* 4H-lead(II) iodide, freestanding sheet, 2 monolayers: HSE06@PBE conduction band minimum below the vacuum level 3.64 eV
* TeAsCl, neutral V_Cl in a sheet, 36-atom supercell: r²SCAN (remark: doubtful) conduction band minimum below the vacuum level 5.44 eV
* Ga3SeS2 (Cm), sheet, 2 layers: r2SCAN+D3(BJ) (remark: doubtful) conduction band minimum below the vacuum level 3.51 eV
* monoclinic Ga₂AlNAs₂(010) surface (No. 8), thickness t = 3.7 Å: r²SCAN conduction band minimum below the vacuum level 3.37 eV
* NaLi4NBr2 (R-3m), (11-20) surface, 9.5 Å film: HSE conduction band minimum below the vacuum level 1.85 eV
* monoclinic ordered Sc₀.₇₅Ga₀.₂₅N(010) surface (No. 12), thickness t = 6.2 Å: HSE conduction band minimum below the vacuum level 1.90 eV
* Rb2ZrCl4Br2 (C2/m), (010) surface, 7.2 Å film: optPBE-vdW conduction band minimum below the vacuum level 3.76 eV
* monoclinic hafnia(100) surface, thickness t = 10.0 Å: sX-LDA conduction band minimum below the vacuum level 3.78 eV [expt.: HfO2 (phase not stated): electron affinity = 2.5 eV]
* tetragonal Cs₄RuO₄(001) surface (No. 87), thickness t = 8.8 Å: r2SCAN+D3(BJ)-ATM (remark: not the ground state) conduction band minimum below the vacuum level 1.63 eV
* orthorhombic CsPdCl₃(110) surface (No. 72), thickness t = 8.3 Å: GGA-PBEsol conduction band minimum below the vacuum level 4.24 eV
* tetragonal ordered Rb₀.₈K₀.₂F(001) surface (No. 87), thickness t = 11.1 Å: SCAN+rVV10 conduction band minimum below the vacuum level 0.42 eV
* rhombohedral NiPtO₃(112̄0) surface (No. 148), thickness t = 10.3 Å: AM05 (remark: not the ground state) conduction band minimum below the vacuum level 5.88 eV
* monoclinic RbBeI₃(001) surface (No. 12), thickness t = 6.0 Å: HISS conduction band minimum below the vacuum level 1.44 eV
* tetragonal Tl₂MnCl₂Br₄(101) surface (No. 139), thickness t = 22.8 Å: r2SCAN+rVV10 conduction band minimum below the vacuum level 6.10 eV
* monoclinic ordered CdSe₀.₅Te₀.₅(010) surface (No. 8), thickness t = 8.9 Å: HSE conduction band minimum below the vacuum level 3.78 eV
* orthorhombic ordered Rb₀.₆Li₀.₄I(010) surface (No. 71), thickness t = 12.2 Å: HISS conduction band minimum below the vacuum level 1.69 eV
* rhombohedral RbNbCl₆(112̄0) surface (No. 148), thickness t = 14.1 Å: MS0 conduction band minimum below the vacuum level 5.23 eV
* NaAlP2Se6, sheet: GGA-PBEsol conduction band minimum below the vacuum level 3.89 eV
* monoclinic MgMn₂Cl₆ (No. 12), freestanding sheet, 2 monolayers: r2SCAN+rVV10 (remark: not the ground state) conduction band minimum below the vacuum level 3.91 eV
* ordered PbS₀.₅Te₀.₅, freestanding sheet: HSE06@PBE (remark: doubtful) conduction band minimum below the vacuum level 2.94 eV
* MgZn5O6 (C2/m), (100) surface, 12.8 Å film: HISS conduction band minimum below the vacuum level 2.70 eV
* orthorhombic K₂AuAgO₄(010) surface (No. 38), thickness t = 6.4 Å: DFT-LDA conduction band minimum below the vacuum level 4.02 eV
* trigonal Pb₂CdSeTe₂(112̄0) surface (No. 156), thickness t = 4.4 Å: HSE conduction band minimum below the vacuum level 3.57 eV
* PdGeS3 (Cmc21), sheet, 1 layer: HSE12 conduction band minimum below the vacuum level 4.33 eV